Simulation summary

According to r2SCAN+rVV10, amorphous zinc gallium indium oxide (Ga/(Zn+Ga+In) = 0.14, In/(Zn+Ga+In) = 0.06) (remark: a learned potential made the glass) has a density of 5.655 g/cm3, an elastic modulus of 98.2 GPa, a mean cation coordination number of 4.27, an average bond length of 1.981 Å and a ΔEf of -1.63 eV atom⁻¹.
At the r2SCAN+rVV10 level, amorphous silicon strontium oxynitride (Si₀.₆₂Sr₀.₃₈O₁.₁₉₈N₀.₂₈₁) (remark: a learned potential made the glass) shows a density of 3.415 g/cm3, an elastic modulus of 81.7 GPa, a mean cation coordination number of 5.00, an average bond length of 2.135 Å and a ΔEf of -2.75 eV atom⁻¹.
At the r2SCAN+rVV10 level, a-Al₀.₅₁B₀.₂₈Ca₀.₂₁O₁.₄ (remark: a learned potential made the glass) shows a density of 2.740 g/cm3, an elastic modulus of 82.5 GPa, a mean cation coordination number of 4.45, an average bond length of 1.899 Å and a ΔEf of -3.08 eV atom⁻¹.
According to r2SCAN+rVV10, a-In₀.₆₂Ge₀.₂₆Ga₀.₁₂O₁.₆₃ (remark: a learned potential made the glass) has a density of 6.050 g/cm3, an elastic modulus of 100 GPa, a mean cation coordination number of 5.23, an average bond length of 2.051 Å and a ΔEf of -1.81 eV atom⁻¹.
At the r2SCAN+rVV10 level, a-Si₀.₅₆B₀.₄₄O₁.₇₈ (remark: a learned potential made the glass) shows a density of 2.056 g/cm3, an elastic modulus of 41.9 GPa, a mean cation coordination number of 3.56, an average bond length of 1.524 Å and a ΔEf of -2.79 eV atom⁻¹.
According to r2SCAN+rVV10, a-Se₀.₅₄As₀.₂₃Sb₀.₂₃ (remark: a learned potential made the glass) has a density of 4.928 g/cm3, an elastic modulus of 18.1 GPa, an average number of nearest neighbors per atom of 2.50, an average bond length of 2.552 Å and a ΔEf of -0.101 eV atom⁻¹.
According to r2SCAN+rVV10, amorphous silicon aluminum oxynitride (Si₀.₇₉Al₀.₂₁O₁.₂₆₃N₀.₄₂₁) (remark: a learned potential made the glass) has a density of 2.534 g/cm3, an elastic modulus of 103 GPa, a mean cation coordination number of 3.99, an average bond length of 1.684 Å and a ΔEf of -2.43 eV atom⁻¹.
At the r2SCAN+rVV10 level, a-In₀.₆₁Si₀.₂₈Sn₀.₁₁O₁.₇ (remark: a learned potential made the glass) shows a density of 5.547 g/cm3, an elastic modulus of 95.8 GPa, a mean cation coordination number of 5.20, an average bond length of 2.033 Å and a ΔEf of -2.14 eV atom⁻¹.
According to r2SCAN+rVV10, a-In₀.₄₇Al₀.₄Zn₀.₁₃O₁.₄₄ (remark: a learned potential made the glass) has a density of 5.265 g/cm3, an elastic modulus of 108 GPa, a mean cation coordination number of 4.89, an average bond length of 2.005 Å and a ΔEf of -2.33 eV atom⁻¹.
At the r2SCAN+rVV10 level, a-Ti₀.₅₁Mg₀.₄₉O₁.₅₁ (remark: a learned potential made the glass) shows a density of 3.595 g/cm3, an elastic modulus of 122 GPa, a mean cation coordination number of 5.40, an average bond length of 1.987 Å and a ΔEf of -3.19 eV atom⁻¹.
According to r2SCAN+rVV10, amorphous hafnium aluminum yttrium oxynitride (Hf₀.₃₈Al₀.₃₇Y₀.₂₅O₀.₆₇₆N₀.₆₇₆) (remark: a learned potential made the glass) has a density of 6.513 g/cm3, an elastic modulus of 141 GPa, a mean cation coordination number of 5.14, an average bond length of 2.107 Å and a ΔEf of -2.54 eV atom⁻¹.
According to r2SCAN+rVV10, a-Se₀.₄₁As₀.₃₅Ge₀.₂₄ (remark: a learned potential made the glass) has a density of 4.515 g/cm3, an elastic modulus of 24.5 GPa, an average number of nearest neighbors per atom of 2.83, an average bond length of 2.439 Å and a ΔEf of -0.0591 eV atom⁻¹.
At the r2SCAN+rVV10 level, amorphous silicon aluminum lanthanum oxynitride (Si₀.₅₇Al₀.₂₄La₀.₁₉O₁.₆₂₉N₀.₁₀₄) (remark: a learned potential made the glass) shows a density of 3.345 g/cm3, an elastic modulus of 77.4 GPa, a mean cation coordination number of 4.58, an average bond length of 1.918 Å and a ΔEf of -3.05 eV atom⁻¹.
According to r2SCAN+rVV10, amorphous silicon aluminum oxynitride (Si₀.₆₇Al₀.₃₃O₀.₉₃₇N₀.₅₉₉) (remark: a learned potential made the glass) has a density of 2.864 g/cm3, an elastic modulus of 160 GPa, a mean cation coordination number of 4.11, an average bond length of 1.737 Å and a ΔEf of -2.22 eV atom⁻¹.
At the r2SCAN+rVV10 level, a-ZnInGaOx (Zn:In:Ga = 55:24:21) (remark: a learned potential made the glass) shows a density of 5.777 g/cm3, an elastic modulus of 96.6 GPa, a mean cation coordination number of 4.49, an average bond length of 2.010 Å and a ΔEf of -1.70 eV atom⁻¹.
According to r2SCAN+rVV10, amorphous In67Ga26Hf7 oxide (remark: a learned potential made the glass) has a density of 6.769 g/cm3, an elastic modulus of 114 GPa, a mean cation coordination number of 5.46, an average bond length of 2.098 Å and a ΔEf of -2.01 eV atom⁻¹.
At the r2SCAN level, Ni₀.₅₂Fe₀.₃₆P₀.₁₂ amorphous alloy (remark: a learned potential made the glass) shows a density of 7.963 g/cm3, an average number of nearest neighbors per atom of 12.2, an average bond length of 2.513 Å and a ΔEf of -0.0973 eV atom⁻¹.
At the r2SCAN+rVV10 level, amorphous Hf56Si44 oxide (remark: a learned potential made the glass) shows a density of 5.966 g/cm3, an elastic modulus of 99.0 GPa, a mean cation coordination number of 5.13, an average bond length of 1.932 Å and a ΔEf of -3.34 eV atom⁻¹.
According to r2SCAN, a-Co₀.₆B₀.₂₈Si₀.₁₂ (remark: a learned potential made the glass) has a density of 7.485 g/cm3, an average number of nearest neighbors per atom of 11.6, an average bond length of 2.342 Å and a ΔEf of -0.0921 eV atom⁻¹.
At the r2SCAN+rVV10 level, a-B₀.₃₆Ca₀.₃₆Al₀.₂₈O₁.₃₂ (remark: a learned potential made the glass) shows a density of 2.731 g/cm3, an elastic modulus of 75.6 GPa, a mean cation coordination number of 4.65, an average bond length of 2.002 Å and a ΔEf of -3.07 eV atom⁻¹.
According to r2SCAN+rVV10, a-Si₀.₄₈B₀.₁₈Zn₀.₁₈K₀.₁₆O₁.₄₉ (remark: a learned potential made the glass) has a density of 2.519 g/cm3, an elastic modulus of 39.5 GPa, a mean cation coordination number of 4.30, an average bond length of 1.992 Å and a ΔEf of -2.61 eV atom⁻¹.
At the r2SCAN level, a-Mo₀.₇₄Ti₀.₂₁N₀.₀₅ (remark: a learned potential made the glass) shows a density of 8.653 g/cm3, an average number of nearest neighbors per atom of 12.6, an average bond length of 2.858 Å and a ΔEf of 0.110 eV atom⁻¹.
At the r2SCAN+rVV10 level, amorphous silicon boron oxynitride (Si₀.₆₆B₀.₃₄O₀.₉₃₄N₀.₅₉₇) (remark: a learned potential made the glass) shows a density of 2.400 g/cm3, an elastic modulus of 107 GPa, a mean cation coordination number of 3.62, an average bond length of 1.602 Å and a ΔEf of -2.01 eV atom⁻¹.
According to r2SCAN, Co₀.₄₄Fe₀.₂₄P₀.₁₉Zr₀.₁₃ amorphous alloy (remark: a learned potential made the glass) has a density of 7.508 g/cm3, an average number of nearest neighbors per atom of 12.0, an average bond length of 2.608 Å and a ΔEf of -0.299 eV atom⁻¹.